Calculated properties

Calculations on the reaction WF5* + H2 → WHF4* + HF on disordered RuO2 layer on Ru(0001), with 3.8 OH per nm² (a model of ruthenium's native oxide), carrying the product of WF6 → WF5* + F* (with further changes of bonds) (1.57 nm² cell) with rev-vdW-DF2//r2SCAN+rVV10 (remark: not checked against measurements; its electronic state is in doubt; one patch of a glass that a learned potential made; the precursor's own reaction is doubtful) yield an activation barrier from the adsorbed state of 1.51 eV, a ΔE‡ relative to the separated reactants of 1.44 eV, a reaction energy from the separated reactants to the adsorbed products of 1.15 eV, an E(separated products) − E(separated reactants) of 1.42 eV and a byproduct desorption energy, E_des of 0.27 eV.

With r2SCAN+rVV10, we obtain for the reaction Ru(tmm)(CO)3 → Ru(tmm)(CO)2* + CO (Ru(tmm)(CO)3 = tricarbonyl(trimethylenemethane)ruthenium) on hydroxylated m-HfO2(-111) (2.3 terminal OH/nm², 2.3 bridging OH/nm²) (1.31 nm² cell) (remark: not checked against measurements) a reaction energy from the separated reactants to the adsorbed products of 0.20 eV, an E(separated products) − E(separated reactants) of 0.45 eV and a byproduct desorption energy, E_des of 0.25 eV.

Calculations on the reaction O-[C10H23Si]* + MoO2Cl2 → O-MoOCl2(O[C10H23Si])* at a full inhibitor layer of (dimethylamino)dimethyl(octyl)silane (bound by SiMe2(nOct)(NMe2) + H* → SiC10H23* + C2H7N; 2.7 per nm²) on a-Al2O3 (7.2 OH/nm²) (1.11 nm² cell, gas at 10 Pa) with transition-state theory on rev-vdW-DF2//r2SCAN+rVV10 (remark: not checked against measurements; an unconfirmed saddle; one patch of a glass that a learned potential made; the slab has a lower form; with estimated vibrations) yield a base-10 logarithm of the unimolecular rate constant from the adsorbed state in s⁻¹ at 400 °C of 0.1.

With transition-state theory on optB88-vdW//r2SCAN+rVV10, we obtain for dicarbonyl(cyclopentadienyl)(ethyl)ruthenium adsorbed on a full inhibitor layer of butanethiol (bound by BuSH → C4H9S* + ½ H2; 6.1 per nm²), less one molecule per cell, on bare Cu(111) surface (1.48 nm² cell, gas at 10 Pa) (remark: not checked against measurements; with estimated vibrations) a common logarithm of the fraction of sites occupied by the intact molecule at equilibrium at 250 °C, disregarding reactions of -7.8.

With transition-state theory on r2SCAN+rVV10, we obtain for the reaction Hf(MeCp)2Me2 → HfC12H13* + H* + CH3* + CH3* (in which further bonds part too; Hf(MeCp)2Me2 = dimethylbis(methylcyclopentadienyl)hafnium) on bare Mo(110) surface (1.12 nm² cell, gas at 10 Pa) (remark: this method missed its lab check on sticking probabilities; a higher saddle may lie on the way; crowded by its periodic images; other bonds change too; the adsorbed molecule has a nearly broken bond) a log10(r_net / s⁻¹) per site at 150 °C, competing reactions neglected of 4.1, a log10(r_net / s⁻¹) per site at 250 °C, competing reactions neglected of 4.1, a log10(r_net / s⁻¹) per site at 350 °C, competing reactions neglected of 4.0 and a log10(r_net / s⁻¹) per site at 450 °C, competing reactions neglected of 4.0.

With r2SCAN+rVV10, we obtain for RuO4 adsorbed on a full inhibitor layer of butanoic acid (bound by nPrCOOH → C4H7O2* + ½ H2; 6.3 per nm²), less one molecule per cell, on bare Ru(0001) surface (1.57 nm² cell) (remark: it binds more strongly between the inhibitors; the adsorbed precursor is ionized, so this holds only at about one per cell) a shortest oxygen–hydrogen distance, from the molecule to an inhibitor of 2.35 Å, a Δz of the precursor's Ru from the undisturbed layer's top heavy atom, positive above it of 1.0 Å and a net Bader charge on the adsorbed molecule of -0.58 e.

Calculations on H2 adsorbed on Si(100)-(2×1), with one H on each dimer atom, carrying the product of Si-H* + Ru(C6H6)(chd) → Si-Ru(C6H6)(chd·H)* (1.18 nm² cell, gas at 10 Pa) with transition-state theory on HSE06-D3(BJ)//r2SCAN+rVV10 (remark: not checked against measurements) yield a common logarithm of the fraction of sites occupied by the intact molecule at equilibrium at 250 °C, disregarding reactions of -7.0.

Calculations on the reaction [C6H12BO2]* + HfCl4 → Cl* + [C6H12BO2]HfCl3* at a full inhibitor layer of pinacolborane (bound by HBpin → BC6H12O2* + ½ H2; 2.7 per nm²) on bare W(110) surface (1.48 nm² cell, gas at 10 Pa) with transition-state theory on r2SCAN+rVV10 (remark: not checked against measurements; from a constrained structure, not a true saddle; the top may be a constrained point on the way into the layer; with estimated vibrations) yield a log10 A (s⁻¹), reaction from the adsorbed state, 250 °C of 11.6 and a base-10 logarithm of the unimolecular rate constant from the adsorbed state in s⁻¹ at 250 °C of -7.5.

With transition-state theory on optB88-vdW//r2SCAN+rVV10, we obtain for the reaction Si-H* + MoF6 → Si-F* + MoHF5 on β-Si3N4(0001) with 6.0 Si-H/nm² and 6.0 NH/nm² (1.50 nm² cell, gas at 10 Pa) (remark: r2SCAN+rVV10 missed its lab check on sticking probabilities; includes a rearrangement of the surface; the adsorbed molecule has a nearly broken bond) a log10(r_net / s⁻¹) per site at 150 °C, competing reactions neglected of -8.3, a log10(r_net / s⁻¹) per site at 250 °C, competing reactions neglected of -4.7, a log10(r_net / s⁻¹) per site at 350 °C, competing reactions neglected of -3.5 and a log10(r_net / s⁻¹) per site at 450 °C, competing reactions neglected of -3.0.

Calculations on the reaction O-[C5H10F3Si]* + MoO2Cl2 → O-MoOCl2(O[C5H10F3Si])* at a full inhibitor layer of (dimethylamino)dimethyl(3,3,3-trifluoropropyl)silane (bound by SiMe2(C2H4CF3)(NMe2) + H* → SiC5H10F3* + C2H7N; 2.1 per nm²) on a-SiO2 (4.1 OH/nm²) (1.45 nm² cell) with ωB97M-V//r2SCAN+rVV10 (remark: not checked against measurements; an unconfirmed saddle; one patch of a glass that a learned potential made; the slab has a lower form) yield a ΔE‡ relative to the separated reactants of 1.33 eV and an activation barrier from the adsorbed state of 1.87 eV.

Calculations on the reaction MoH(C5H5)2* + H2 → MoH2(C5H5)2* + H* (with that H on an atom that held the fragment, and then MoC10H12 leaves to the gas) on amorphous Ta2O5 with adsorbed O-MoH(C5H5)2* (OH density 4.7 per nm²) from the reaction of molybdenocene dihydride with O-H* that releases H2 (1.27 nm² cell) with optB88-vdW//r2SCAN+rVV10 (remark: not checked against measurements; a lower path may exist; one patch of a glass that a learned potential made; the precursor's own reaction is doubtful; the slab has a lower form) yield an activation barrier from the adsorbed state of 1.12 eV and a ΔE‡ relative to the separated reactants of 1.03 eV.

With rev-vdW-DF2//r2SCAN+rVV10, we obtain for the reaction Hf(NMe2)4 → C8H23HfN4* + H* (by C-H scission; Hf(NMe2)4 = tetrakis(dimethylamido)hafnium) at a full inhibitor layer of aniline (bound by aniline → aniline*; 1.3 per nm²) on bare Ir(111) surface (1.59 nm² cell) (remark: not checked against measurements) a reaction energy from the separated reactants to the adsorbed products of -1.19 eV.